DFT results

compound; space group; theory; remark; result
PdPt2Si2 (palladium platinum silicide); P4/mbm; PET-OMat-S (machine-learned potential); -; "stiffness matrix element C44 28.94 GPa; highest Γ-point phonon frequency of the simulation cell 406.2 cm^-1; Hill-averaged Poisson ratio 0.409; longitudinal sound speed in the polycrystalline material 4.316 km/s; speed of sound (shear waves, polycrystal) 1.692 km/s; Θ_D (elastic) 233.0 K"
Mn2Co4Ga2C (manganese cobalt gallium carbide); I4/mmm; PET-OMat-S (machine-learned potential); -; "stiffness matrix element C44 91.37 GPa; Hill-averaged Poisson ratio 0.299; longitudinal sound speed in the polycrystalline material 5.777 km/s; speed of sound (shear waves, polycrystal) 3.091 km/s; Θ_D (elastic) 459.4 K"
Sc4BiSe3; I4/mmm; PET-OMat-S (machine-learned potential); -; "stiffness matrix element C44 20.19 GPa; highest Γ-point phonon frequency of the simulation cell 267.0 cm^-1; Hill-averaged Poisson ratio 0.294; longitudinal sound speed in the polycrystalline material 4.493 km/s; speed of sound (shear waves, polycrystal) 2.425 km/s; Θ_D (elastic) 285.9 K"
scandium(III) telluride (Sc2Te3); R-3c; PET-OMat-S (machine-learned potential); -; "stiffness matrix element C44 28.36 GPa; Hill-averaged Poisson ratio 0.301; longitudinal sound speed in the polycrystalline material 3.910 km/s; speed of sound (shear waves, polycrystal) 2.084 km/s; Θ_D (elastic) 221.4 K"
Ir-Co-Ni compound IrCo10Ni3; P3m1; SevenNet-0 (machine-learned potential); -; "stiffness matrix element C44 65.69 GPa; Hill-averaged Poisson ratio 0.316"
La-Ir-Al compound LaIrAl3; I4mm; MACE-MPA-0 (machine-learned potential); -; "stiffness matrix element C44 39.45 GPa; Hill-averaged Poisson ratio 0.318; longitudinal sound speed in the polycrystalline material 4.396 km/s; speed of sound (shear waves, polycrystal) 2.272 km/s; Θ_D (elastic) 277.0 K"
ordered Hg0.5Zn0.5Te; I-42d; Stillinger-Weber (force field); -; "stiffness matrix element C44 21.22 GPa; Hill-averaged Poisson ratio 0.340; longitudinal sound speed in the polycrystalline material 3.159 km/s; speed of sound (shear waves, polycrystal) 1.556 km/s; Θ_D (elastic) 165.7 K"
Ti-Ta-Ru-Co compound Ti3Ta2Ru4Co; P4mm; PET-OMat-S (machine-learned potential); -; "stiffness matrix element C44 75.95 GPa; Hill-averaged Poisson ratio 0.340; longitudinal sound speed in the polycrystalline material 5.332 km/s; speed of sound (shear waves, polycrystal) 2.628 km/s; Θ_D (elastic) 357.1 K"
Rh4Ni3Ge; I4/mmm; r²SCAN; doubtful; "stiffness matrix element C44 133.6 GPa; Hill-averaged Poisson ratio 0.354; longitudinal sound speed in the polycrystalline material 5.442 km/s; speed of sound (shear waves, polycrystal) 2.586 km/s; Θ_D (elastic) 371.0 K"
Ca-Ir-Zn compound CaIr2Zn4; I4/mmm; PET-OMAD-S (machine-learned potential); -; "stiffness matrix element C44 43.87 GPa; Hill-averaged Poisson ratio 0.343; longitudinal sound speed in the polycrystalline material 4.414 km/s; speed of sound (shear waves, polycrystal) 2.157 km/s; Θ_D (elastic) 289.8 K"
Tl2HgSnTe4; I-42m; r²SCAN; -; "stiffness matrix element C44 11.83 GPa; Hill-averaged Poisson ratio 0.280; longitudinal sound speed in the polycrystalline material 2.252 km/s; speed of sound (shear waves, polycrystal) 1.245 km/s; Θ_D (elastic) 127.6 K"
C2GeSZr4; P-6m2; PET-OMAD-S (machine-learned potential); -; "stiffness matrix element C44 115.9 GPa; Hill-averaged Poisson ratio 0.236; longitudinal sound speed in the polycrystalline material 6.494 km/s; speed of sound (shear waves, polycrystal) 3.818 km/s; Θ_D (elastic) 504.4 K"
Hf4ZnAlN2 (hafnium zinc aluminum nitride); P-6m2; PET-OMat-S (machine-learned potential); -; "stiffness matrix element C44 80.85 GPa; Hill-averaged Poisson ratio 0.254; longitudinal sound speed in the polycrystalline material 4.774 km/s; speed of sound (shear waves, polycrystal) 2.740 km/s; Θ_D (elastic) 361.1 K"
Ca-Ru-Sn compound CaRuSn; P4/nmm; PET-OMAD-S (machine-learned potential); -; "stiffness matrix element C44 8.60 GPa; Hill-averaged Poisson ratio 0.317; longitudinal sound speed in the polycrystalline material 3.785 km/s; speed of sound (shear waves, polycrystal) 1.958 km/s; Θ_D (elastic) 229.4 K"
LiScPdGe; F-43m; GGA-PBEsol; -; "stiffness matrix element C44 88.76 GPa; Hill-averaged Poisson ratio 0.286"
InAl3As2Sb2; P3m1; MACE-MPA-0 (machine-learned potential); -; "stiffness matrix element C44 20.71 GPa; Hill-averaged Poisson ratio 0.313; theoretical Vickers hardness (H_v, empirical model) 3.402 GPa; longitudinal sound speed in the polycrystalline material 4.343 km/s; speed of sound (shear waves, polycrystal) 2.264 km/s; Θ_D (elastic) 248.9 K"
Ag3Ga2AlSe6 (silver gallium aluminum selenide); I-4; PET-OMat-S+D3(BJ) (machine-learned potential); -; "stiffness matrix element C44 13.71 GPa; Hill-averaged Poisson ratio 0.394; longitudinal sound speed in the polycrystalline material 3.699 km/s; speed of sound (shear waves, polycrystal) 1.545 km/s; Θ_D (elastic) 179.0 K"
AsGa5InNP4; R3; PET-OMAD-S (machine-learned potential); -; "stiffness matrix element C44 37.65 GPa; highest Γ-point phonon frequency of the simulation cell 491.8 cm^-1; mixing energy relative to In6NP4As and Ga6NP4As in the R3 structure 4.201 meV atom⁻¹; Hill-averaged Poisson ratio 0.270; theoretical Vickers hardness (H_v, empirical model) 6.705 GPa; longitudinal sound speed in the polycrystalline material 5.431 km/s"
Mn-Co-Zn compound MnCoZn2; I4/mmm; SevenNet-l3i5 (machine-learned potential); doubtful: it relaxed to a cell whose proportions differ from the given one's by over 8%; "stiffness matrix element C44 86.54 GPa; Hill-averaged Poisson ratio 0.355; longitudinal sound speed in the polycrystalline material 5.191 km/s; speed of sound (shear waves, polycrystal) 2.464 km/s; Θ_D (elastic) 352.6 K"
GeSi2Ta3Ti3; P-62m; PET-MAD-S 1.6 (machine-learned potential); -; "stiffness matrix element C44 103.3 GPa; highest Γ-point phonon frequency of the simulation cell 415.1 cm^-1; Hill-averaged Poisson ratio 0.268; longitudinal sound speed in the polycrystalline material 5.425 km/s; speed of sound (shear waves, polycrystal) 3.055 km/s; Θ_D (elastic) 403.0 K"
PdSnF6 (palladium tin fluoride); P-31c; SevenNet-0 (machine-learned potential); doubtful: the cell is unstable against strain in DFT; "stiffness matrix element C44 13.42 GPa; Hill-averaged Poisson ratio 0.314"
V-Ir-Co compound V2IrCo2; P4/mbm; PET-OMat-S (machine-learned potential); -; "stiffness matrix element C44 93.92 GPa; highest Γ-point phonon frequency of the simulation cell 325.9 cm^-1; Hill-averaged Poisson ratio 0.332; longitudinal sound speed in the polycrystalline material 5.632 km/s; speed of sound (shear waves, polycrystal) 2.828 km/s; Θ_D (elastic) 408.9 K"
PdPt3Se8 (palladium platinum selenide); R-3; MACE-MPA-0 (machine-learned potential); -; "stiffness matrix element C44 33.37 GPa; Hill-averaged Poisson ratio 0.351; longitudinal sound speed in the polycrystalline material 3.729 km/s; speed of sound (shear waves, polycrystal) 1.785 km/s; Θ_D (elastic) 220.1 K"
Cd2PoS; I-42d; PET-MAD-S 1.6 (machine-learned potential); -; "stiffness matrix element C44 19.12 GPa; Hill-averaged Poisson ratio 0.365; longitudinal sound speed in the polycrystalline material 3.194 km/s; speed of sound (shear waves, polycrystal) 1.472 km/s; Θ_D (elastic) 157.0 K"
Co4PtNi3; R3m; MACE-MPA-0 (machine-learned potential); -; "stiffness matrix element C44 77.81 GPa; Hill-averaged Poisson ratio 0.296; longitudinal sound speed in the polycrystalline material 5.556 km/s; speed of sound (shear waves, polycrystal) 2.992 km/s; Θ_D (elastic) 436.4 K"
Ni-In-Bi compound NiIn6Bi2; P-62m; PET-OMat-S (machine-learned potential); -; "stiffness matrix element C44 14.93 GPa; Hill-averaged Poisson ratio 0.377; longitudinal sound speed in the polycrystalline material 2.814 km/s; speed of sound (shear waves, polycrystal) 1.252 km/s; Θ_D (elastic) 140.7 K"
Ti-Ag-Al compound TiAgAl2; I-4m2; MACE-MPA-0 (machine-learned potential); -; "stiffness matrix element C44 51.78 GPa; Hill-averaged Poisson ratio 0.309; longitudinal sound speed in the polycrystalline material 5.672 km/s; speed of sound (shear waves, polycrystal) 2.983 km/s; Θ_D (elastic) 392.3 K"
InSnI3; R-3; MACE-MPA-0 (machine-learned potential); -; "stiffness matrix element C44 4.65 GPa; Hill-averaged Poisson ratio 0.376; longitudinal sound speed in the polycrystalline material 1.741 km/s; speed of sound (shear waves, polycrystal) 0.777 km/s; Θ_D (elastic) 71.89 K"
Fe-Co-Pt-Ni compound Fe5Co2Pt2Ni; P4mm; MACE-MPA-0 (machine-learned potential); -; "stiffness matrix element C44 115.7 GPa; Hill-averaged Poisson ratio 0.329; longitudinal sound speed in the polycrystalline material 5.150 km/s; speed of sound (shear waves, polycrystal) 2.597 km/s; Θ_D (elastic) 371.9 K"
Pt-Au compound PtAu8; I4/mmm; MACE-MPA-0 (machine-learned potential); -; "stiffness matrix element C44 33.06 GPa; Hill-averaged Poisson ratio 0.421; longitudinal sound speed in the polycrystalline material 3.118 km/s; speed of sound (shear waves, polycrystal) 1.151 km/s; Θ_D (elastic) 149.1 K"
Mo-Ru-Ni compound Mo2RuNi; I4/mmm; PET-OMat-S (machine-learned potential); -; "stiffness matrix element C44 155.6 GPa; Hill-averaged Poisson ratio 0.305; longitudinal sound speed in the polycrystalline material 6.232 km/s; speed of sound (shear waves, polycrystal) 3.300 km/s; Θ_D (elastic) 456.1 K"
Cd2HgSe2Te; P3m1; GGA-PBEsol; -; "stiffness matrix element C44 12.51 GPa; Hill-averaged Poisson ratio 0.364; longitudinal sound speed in the polycrystalline material 3.202 km/s; speed of sound (shear waves, polycrystal) 1.481 km/s; Θ_D (elastic) 159.4 K"